Computed values

1. Cd<sub>3</sub>S<sub>2</sub>Se (I-4m2): PBE computed minimum direct band gap 0.736 eV